With PET-OMat-S (machine-learned potential), we obtain for tetragonal Sc6Pd4AlIn (space group I4/mmm) a formation energy from the elements of -0.74 eV/atom.
Calculations on BaPbPtO3 (space group C2/m) with HSE06 hybrid DFT yield a formation energy from the elements of -1.37 eV/atom.
Calculations on rhombohedral BaCuAl2 (space group R-3m) with HSE06 hybrid DFT (remark: doubtful: it includes the strain energy of another functional's geometry) yield a formation energy from the elements of -0.22 eV/atom.
Calculations on rhombohedral MnHfBr6 (space group R-3) with r²SCAN+rVV10 yield a formation energy from the elements of -1.64 eV/atom.